DFT results

[phonons alone in r2SCAN, at 300 K] YZrAs2 in R-3m, No. 166: mean free path of electrons at 300 K in r2SCAN = 5.8 nm
[phonons alone in r2SCAN, at 300 K] MgTi4C3N2 in R-3m, No. 166: mean free path of electrons at 300 K in r2SCAN = 13.9 nm
[phonons alone in r2SCAN, at 300 K] TaAu2 in I4/mmm, No. 139: mean free path of electrons at 300 K in r2SCAN = 9.0 nm